crystal & space group & system & functional & remark & result \\
\hline
TlSbO3 & R-3 & - & HSE06 & - & complexity factor of the electrons in HSE06 1.3; electron mass in HSE06, in the lightest direction 0.68 mₑ; electron mass in HSE06, in the heaviest direction 2.62 mₑ; least vertical distance from the electrons' band to the next, near its edge, in HSE06 1.41 eV; assured complexity factor of the electrons in HSE06 1.2; assured density-of-states mass of the electrons in HSE06 0.91 mₑ \\
Ag16Cu8ReP7Se32 & P1 & - & r2SCAN & - & shear modulus 15 GPa; Young's modulus 39 GPa \\
Sr2Zn3As2O2 & I4/mmm & - & HSE06 & - & theoretical band gap 1.52 eV \\
CaIn & I4/mmm & - & r2SCAN & - & formation energy -0.59 eV/atom \\
Sc6As2S & P-62m & - & r2SCAN & - & density 4.35 g/cm³; energy above competing phases 88 meV/atom; cohesive energy 4.77 eV/atom; states at Fermi level 0.96 per eV per atom \\
La3Y2Mg3 & Immm & - & r2SCAN & - & theoretical band gap 0.00 eV \\
alpha-Ta5Si3 (321) surface & I4/mcm & - & r2SCAN & - & work function 4.27 eV \\
ZrTaBe4 & F-43m & - & r2SCAN & the magnetic order is undecided & magnetic moment 0.00 μB/atom \\
AlSiCN (11-20) surface & P3m1 & - & r2SCAN & - & semilocal electron affinity 1.89 eV; semilocal ionisation energy 5.78 eV \\
LiMg6CrO8 & Fm-3m & - & HSE06 & - & largest atomic moment 2.46 μB; magnetisation 0.00 T; lead of parallel spins over the best other order -2 meV per magnetic atom \\
Mg2NiNb2O8 & C2/c & - & r2SCAN & - & shear modulus 72 GPa; Young's modulus 188 GPa \\
YNiZn (21-31) surface & P-62m & no spin & r2SCAN & - & surface energy 1.38 J/m2 \\
In7TiV8O32 & C2/m & - & HSE06 & - & theoretical band gap 2.11 eV \\
double perovskite Sr2NiMoO6 & I4/m & - & r2SCAN+U+rVV10 & - & magnetic moment 0.00 μB/atom \\
SrGa2Ge2O8 & C2/c & - & HSE06 & - & theoretical least direct gap 5.18 eV \\
Ba2La2Se5 & Cmce & - & r2SCAN & - & density 5.69 g/cm³; energy above competing phases 14 meV/atom; cohesive energy 5.10 eV/atom \\
Sb2TeSe2 & R3m & - & r2SCAN+D4 & - & bulk modulus 31 GPa \\
IrBe & Pm-3m & - & r2SCAN & - & formation energy -0.58 eV/atom \\
HoInTe2 & R-3m & - & HSE06 with spin-orbit coupling where it matters, at 300 K & without spin-orbit coupling & density-of-states mass of the holes in HSE06 0.15 mₑ \\
Zn16ZrTi7O32 & C2/m & - & r2SCANh & - & theoretical band gap with spin-orbit coupling 2.90 eV; density 5.43 g/cm³; energy above competing phases 41 meV/atom \\
YZr2N3 (01-12) surface & P-3m1 & - & r2SCAN & on (01−12), O next to Zr, H to N & energy of H2O's fragments side by side in r2SCAN -1.18 eV \\
CdZn2Te2S & Cmc2_1 & - & HSE06 with spin-orbit coupling where it matters, averaged at 300 K, over all directions & - & mean hole mass in HSE06 0.51 mₑ \\
CaIrGe2 (001) surface & Immm & - & r2SCAN & - & work function 2.59 eV \\
Mg5Pd & P-62m & - & r2SCAN & - & formation energy -0.23 eV/atom \\
ScMgCo4B4 & P4/mmm & - & r2SCAN & - & volume 9.9 Å³/atom \\
Cd2TeO5 & C2/c & - & r2SCAN & - & volume 12.9 Å³/atom \\
PrSc24In7S48 & R3 & - & r2SCANh & 4f levels left out & theoretical band gap with spin-orbit coupling 2.35 eV \\
MgAl(HAsO4)(AsO4)·2H2O & P21 & - & r2SCAN+rVV10 & - & theoretical band gap 4.45 eV \\
Hf4CN & I4_1md & Zn interstitial defect & r2SCAN & - & binding energy of one added Zn atom -2.65 eV; voltage for one added Zn atom -1.32 V; volume that one added Zn atom takes up 10.7 Å³; change of the cell's net moment with one Zn atom added 0.00 μB \\
Ba4Ir2O9 & P-3m1 & (01-12) surface & RPBE & - & adsorption energy of H by RPBE -0.90 eV; adsorption energy of CH3 by RPBE 0.25 eV; adsorption energy of H less that of CH3 by RPBE -1.14 eV \\
Co3NiSi8 & Pm-3m & - & r2SCAN & - & formation energy -0.42 eV/atom \\
LuMg8Sb7F40 & P1 & no spin & r2SCAN & - & formation energy -3.15 eV/atom \\